Task: estimate the MACE-MPA-0 (machine-learned potential) result for Al<sub>4</sub>InY<sub>3</sub>O<sub>12</sub> in R3.
Answer: B<sub>0</sub> 174 GPa

Task: estimate the PET-MAD-S 1.6 (machine-learned potential) result for IrTi<sub>3</sub>Si<sub>4</sub> in Pm.
Answer: B<sub>0</sub> 146 GPa

Q: What does SevenNet-0 (machine-learned potential) give for Ti<sub>2</sub>ZrHf<sub>3</sub>N<sub>6</sub> in C2/m?
A: The B<sub>0</sub> is 290 GPa.

Q: What does PET-OMat-S (machine-learned potential) give for ordered Zr<sub>0.5</sub>Hf<sub>0.25</sub>Ti<sub>0.25</sub>GeSi in C2?
A: The B<sub>0</sub> is 118 GPa.